Computed values

## orthorhombic Li2HfO3 (lithium hafnate) (Cmmm, orthorhombic)
WC results
lowest optical phonon at the zone centre (negative if imaginary): 223.7 cm⁻¹

## CsTlTeSe4 (Cm)
MACE-MPA-0 (machine-learned potential) results
lowest optical phonon at the zone centre (negative if imaginary): 19.80 cm⁻¹

## tetragonal Co3Ga4Mn (P4/mmm, tetragonal), uniaxial [001] strain of +1%
DFT-PBEsol results
lowest optical phonon at the zone centre (negative if imaginary): 90.90 cm⁻¹

## monoclinic LaMg2O6Ta (C2/m, monoclinic)
DFT (r2SCAN) results
lowest optical phonon at the zone centre (negative if imaginary): -114.4 cm⁻¹
mean electronic relative permittivity: 3.868
long-wavelength refractive index (mean over directions): 1.967

## BaMg2SeS2 (Immm)
PET-OMat-S+D3(BJ) (machine-learned potential) results
lowest optical phonon at the zone centre (negative if imaginary): 57.00 cm⁻¹

## monoclinic Mg4N6NbTa (Cm, monoclinic), +2.4% (100) biaxial strain
DFT (r2SCAN) results
lowest optical phonon at the zone centre (negative if imaginary): 152.2 cm⁻¹
mean electronic relative permittivity: 5.065
long-wavelength refractive index (mean over directions): 2.251

## tetragonal Mo5TaW2 (I4/mmm, tetragonal)
DFT (r2SCAN) results
lowest optical phonon at the zone centre (negative if imaginary): 122.8 cm⁻¹

## orthorhombic BrCl3PdTl2 (Amm2, orthorhombic), uniaxial [001] strain of +0.8%
DFT (r2SCAN) results
lowest optical phonon at the zone centre (negative if imaginary): 32.23 cm⁻¹
mean electronic relative permittivity: 3.791
long-wavelength refractive index (mean over directions): 1.947

## Nb3NiMo4 (P4/mmm)
PET-OMat-S (machine-learned potential) results
lowest optical phonon at the zone centre (negative if imaginary): 62.23 cm⁻¹

## tetragonal AuInNi2 (P4/mmm, tetragonal)
DFT-PBEsol results
lowest optical phonon at the zone centre (negative if imaginary): 101.4 cm⁻¹
resistivity from phonons at 300 K (in the basal plane): 13.14 μΩ cm
resistivity from phonons at 300 K (along c): 8.341 μΩ cm
electron-phonon coupling constant λ: 0.112
electrons' mean free path at 300 K: 20.30 nm

## GaInBi2 (R3m)
DFT-PBEsol results
lowest optical phonon at the zone centre (negative if imaginary): 24.18 cm⁻¹

## trigonal C5GeSi6 (P31m, trigonal), +1.5% [1-100]/[0001] shear strain
DFT (r2SCAN) results
lowest optical phonon at the zone centre (negative if imaginary): 192.0 cm⁻¹